Within r²SCAN, TaNb5C2N4 in C2/m (+1.6% (010) biaxial strain) is found to have a density of states N(E) averaged over approximately EF ± 0.4 eV of 0.354 states/eV per atom, an energy difference ΔE with respect to the unstrained lattice of 9.505 meV per atom and a half-trace of the in-plane stress tensor (compression negative) of 8.542 GPa.
CoNi7Al8 in Pmmm (under biaxial strain of +1% in the (001) plane, other dimensions fixed) was studied in GGA-PBE, where its density of states N(E) averaged over approximately EF ± 0.4 eV equals 0.475 states/eV per atom, its electron spin polarization in an energy window around EF equals -3.16 %, its maximum local spin moment equals 0.548 μB, its energy difference ΔE with respect to the unstrained lattice equals 2.362 meV per atom and its half-trace of the in-plane stress tensor (compression negative) equals 3.291 GPa.
hexagonal Mg2Ni (under biaxial strain of +2.4% in the (10-10) plane, other dimensions fixed) was studied in LDA, where its density of states N(E) averaged over approximately EF ± 0.4 eV equals 0.522 states/eV per atom.
TaW3Se5Te3 in Pm (+1.5% [100] uniaxial strain) was studied in LDA (remark: doubtful: the cell may not be fully relaxed), where its density of states N(E) averaged over approximately EF ± 0.4 eV equals 0.296 states/eV per atom.
HfMn3Fe3Ge6 in P2 was studied in GGA-PBEsol, where its density of states N(E) averaged over approximately EF ± 0.4 eV equals 0.688 states/eV per atom, its electron spin polarization in an energy window around EF equals -25.83 % and its maximum local spin moment equals 1.826 μB.
YTiZr2 in P3m1 (-1.5% biaxial strain in the (0001) plane, other dimensions held) was studied in GGA-PBE, where its density of states N(E) averaged over approximately EF ± 0.4 eV equals 1.280 states/eV per atom, its energy difference ΔE with respect to the unstrained lattice equals 5.621 meV per atom and its half-trace of the in-plane stress tensor (compression negative) equals -2.656 GPa.
Sn4GeSi7 in Cm (-1% uniaxial strain along [010]) was studied in LDA, where its density of states N(E) averaged over approximately EF ± 0.4 eV equals 0.128 states/eV per atom, its energy difference ΔE with respect to the unstrained lattice equals 0.739 meV per atom and its applied uniaxial stress (σ > 0 for tension) equals -0.901 GPa.
Within LDA, CoNi2B3 in C2/m (at a pressure of 3 GPa) is found to have a density of states N(E) averaged over approximately EF ± 0.4 eV of 0.357 states/eV per atom.
V5B2Si in I4/mcm (-2% [001] uniaxial strain) was studied in GGA-PBEsol, where its density of states N(E) averaged over approximately EF ± 0.4 eV equals 0.479 states/eV per atom, its energy difference ΔE with respect to the unstrained lattice equals 5.593 meV per atom and its applied uniaxial stress (σ > 0 for tension) equals -8.106 GPa.
Within PBE+D3(BJ), GaTaTe4 in P2/m (at the lattice parameters of GaVTe4) is found to have a density of states N(E) averaged over approximately EF ± 0.4 eV of 0.448 states/eV per atom.
Mn3CuZn4 in Im-3m (-3% (111) biaxial strain) was studied in revPBE, where its density of states N(E) averaged over approximately EF ± 0.4 eV equals 0.507 states/eV per atom and its maximum local spin moment equals 3.163 μB.
Within PBE+D3(BJ), SbAlPAs in P3m1 is found to have a density of states N(E) averaged over approximately EF ± 0.4 eV of 0.304 states/eV per atom.
Within GGA-PBEsol, TaW3Mo2N6 in P3m1 (+0.8% (0001) biaxial strain) is found to have a density of states N(E) averaged over approximately EF ± 0.4 eV of 0.496 states/eV per atom, an energy difference ΔE with respect to the unstrained lattice of 2.679 meV per atom and a half-trace of the in-plane stress tensor (compression negative) of 5.410 GPa.
WCo in Pm-3m (at the lattice parameters of TaCo) was studied in LDA (VWN), where its density of states N(E) averaged over approximately EF ± 0.4 eV equals 1.629 states/eV per atom and its maximum local spin moment equals 1.013 μB.
Be12Co in I4/mmm (-1% (001) biaxial strain) was studied in r²SCAN, where its density of states N(E) averaged over approximately EF ± 0.4 eV equals 0.156 states/eV per atom.
Within revTPSS, Mo3ReS7Te in Cm (+0.75% (100) biaxial strain) is found to have a density of states N(E) averaged over approximately EF ± 0.4 eV of 0.236 states/eV per atom.